Task: estimate the TASK result for In on Si's site with added H near the interface of pseudomorphic Si0.75Ge0.25 on Si(001) (3.4 Å deep in Si, measured from interface 1) (remark: one site in one model; a metastable level in HSE06; the passivant doesn't stay bonded at the defect; the same calculation in HSE06 missed its lab check).
Answer: Fermi level position above the Si$_{0.75}$Ge$_{0.25}$ VBM where the stable charge state changes between -1 and -2 0.42 eV

Task: estimate the r²SCAN result for a Ge dangling bond (backed by three Si) with N in place of the Ge near the interface of SiO2 on relaxed Si0.75Ge0.25(001) (0.6 Å from interface 2 on the Si$_{0.75}$Ge$_{0.25}$ side) (remark: one site in one model; one charge is only metastable; the same calculation in HSE06 missed its lab check).
Answer: Fermi level position above the Si$_{0.75}$Ge$_{0.25}$ VBM where the stable charge state changes between 0 and -1 1.21 eV, Fermi level position above the Si$_{0.75}$Ge$_{0.25}$ VBM where the stable charge state changes between 0 and -2 1.07 eV and Fermi level position above the Si$_{0.75}$Ge$_{0.25}$ VBM where the stable charge state changes between -1 and -2 0.93 eV